Computed values

compound, case, functional, remark, result
gas-phase dissociative ionization e⁻ + Ir(hfac)(CO)2 → Ir(CO)2 + hfac⁺ (rearranged) + 2 e⁻, hfac: hexafluoroacetylacetonato, PBE0-D3(BJ)//ωB97X-D3(BJ), not checked against measurements, thermochemical threshold energy at 0 K 14.74 eV
"SiMe3(OEt) adsorbed on 4H-SiC(0001), with one OH on each top Si atom", "coverage 1.02 per nm², intact", HSE06-D3//r2SCAN+rVV10, not checked against measurements; an idealized termination, adsorption energy (negative if bound) -0.60 eV
clean RuAl(110), "surface Al atom (bonded to 6 Ru and 3 Al, and to S of the adsorbate; 0.1 Å above the adsorbate-free surface's top heavy atom) beside intact adsorbed SOCl2, coverage 1.00 per nm²", RPBE ΔSCF on r2SCAN+rVV10 geometries, "its lab check passed, but had no case like this; partly dissociated, with a bond stretched by over 18%; its calibration, in a metal, may not carry over; at best metastable, as a reacted form is lower", "core-level Al 2p3/2 binding energy (from the Fermi level, calibrated to one measured line) 72.11 eV"
"m-ZrO₂ (111) slab in vacuum (P21/c, 5 cation layers)", with 5 H2O taken up on each face per 49 Å² cell, PBEsol on r2SCAN+rVV10 geometries, not checked against measurements; some molecules are loosely bound and turn easily; sensitive to the arrangement of H, magnitude of the difference between its faces' vacuum levels 0.01 eV
an isolated pair of neutral H and Ta atoms, "lowest electronic state found, relative to the separate atoms", scalar-relativistic LDA, not checked against measurements, interaction energy (0.3 Å apart) 492.6 eV; interaction energy (0.35 Å apart) 337.1 eV; interaction energy (0.4 Å apart) 239.0 eV
the reaction HCOOH* → CHOH* + O* on Mo(110), -, RPBE//rev-vdW-DF2, not checked against measurements, reaction energy (each species adsorbed separately) -1.12 eV
"a 4-atom Co cluster on TiN(111), with a full layer of F in the places of the next N", -, r2SCAN+rVV10, "an idealized termination; this method missed its lab check; reactions weren't searched for, so a lower one may exist", "energy of a form that breaks surface bonds, relative to the lowest intact form -2.35 eV"
hydrogen-covered silicon (001) 2×1 surface, "reaction SnCl4(g) + H* → SnCl3* + HCl(g) (exchange with a surface group; the two bonds swap partners) at a surface Ge atom next to Ge, 2.36 nm² cell", HSE06-D3(BJ)//r2SCAN+rVV10, not checked against measurements; other bonds change too, "reaction energy (from the separated reactants to the separated products) -0.80 eV; reaction energy (from the separated reactants to the adsorbed products, before desorption) -1.08 eV; desorption energy of the gaseous product 0.28 eV"
Langmuir–Hinshelwood step CuCl(ad) + Al(N(CH₃)₂)2(ad) → Cu(ad) + Al(N(CH₃)₂)2Cl(ad) on Al-terminated θ-CuAl₂(001), -, RPBE//rev-vdW-DF2, this method puts whole depositions too far uphill; the surface itself rearranges, reaction energy (each species adsorbed separately) -0.25 eV
H₃O⁺-mediated Ga–As bond hydrolysis in Ga(OH)₂(H₂O)–AsH₂ (GaAs cluster model) in aqueous solution, "2 further explicit waters, etchant at 1 mol/L, hydrolysis", ωB97M-V/C-PCM//B3LYP-D4, this method missed its lab check; includes the metal's uptake of water; the metal may hold too few waters, "Gibbs energy of the reactant complex relative to the separated reactants (25 °C) -34.2 kJ/mol; Gibbs energy of the first transition state relative to the separated reactants (3 H transfers, 25 °C) 52.9 kJ/mol; Gibbs energy of the intermediate relative to the separated reactants (with the bond whole and no new group other than water on the metal, 25 °C) 23.6 kJ/mol; Gibbs energy of the product complex relative to the separated reactants (25 °C) 7.1 kJ/mol"
rutile cell of 8 TiO₂ formula units with 4 Ti replaced with Ga and 2 O atoms removed, "lowest arrangement found, stress-free, space group P1, the ideal rutile cell's axes a ≤ b", LDA, the same calculation in r2SCAN+rVV10 missed its lab check; the rutile cell is probably only metastable; undoped rutile TiO2 comes out much too soft, soft-mode frequency along a 111 cm-1; soft-mode frequency along b 99 cm-1; soft-mode frequency along c 373 cm-1; soft-mode share of the ionic permittivity along a 0.12; soft-mode share of the ionic permittivity along b 0.16; soft-mode share of the ionic permittivity along c 0.13
gaseous ReI4, name: rhenium tetraiodide, ωB97X-D3(BJ), -, zero-point energy 0.069 eV; lowest harmonic wavenumber 12 cm-1; highest harmonic wavenumber 262 cm-1
Cu single atom on defective free-standing 1H-TaS₂ monolayer with one missing Ta atom, -, r2SCAN+rVV10 on rev-vdW-DF2 geometries, "not checked against measurements; leaving the opening costs more; noisy, as this method makes the sheet falsely magnetic", barrier to pass through the sheet from its deepest site 0.75 eV
hydroxylated α-Al₂O₃(0001) (15.3 bridging OH/nm²), "C atom (in C7H9Ru; bonded to 3 H and C) of the adsorbed product of the step O-H* + Ru(EtCp)2 → O-Ru(EtCp)* + EtCpH, coverage 0.73 per nm²", r2SCAN on r2SCAN+rVV10 geometries, the product may have lower forms, "Bader charge of C (ground state) 0.05 e; Bader charge of C (with the core hole, counting its charge) -1.10 e; adsorbate's gain of Bader electrons with the core hole (which overstates the charge transfer) 0.11"
hydrogenated amorphous carbon (a-C:H) with 36% H (modelled as C96H54), "one HF molecule, at one cell's bottleneck, in a ring of 26 C atoms, centred 1.44 Å from the nearest atom of the undisturbed glass, closest contact H to C 1.64 Å", rev-vdW-DF2 on r2SCAN+rVV10 geometries, not checked against measurements; the glass is a bond-switching model, "barrier to permeation (highest point of the easiest path through the glass, relative to the free gas) 0.97 eV; barrier to diffusion (highest point of the easiest path through the glass, relative to the lowest site) 1.35 eV"
(0001)-oriented β-Si₃N₄ with surface concentrations of 6.0 × 10¹⁴ NH₂/cm² and 6.0 × 10¹⁴ NH/cm², "Cl atom (in ClH7HfN3Si; bonded to Si; accepting an H bond from N) of the adsorbed product of the step Hf-N-H* + SiH2Cl2 → Hf-N-SiH2Cl* + HCl (earlier: HfCl4 binds at N-H and loses Cl as HCl, then NH3 replaces the grafted group's Cl with NH2, releasing HCl (three times)), coverage 0.67 per nm²", r2SCAN on r2SCAN+rVV10 geometries, the product may have lower forms, "Bader charge of Cl (ground state) -0.81 e; Bader charge of Cl (with the core hole, counting its charge) 0.00 e; adsorbate's gain of Bader electrons with the core hole (which overstates the charge transfer) 0.12"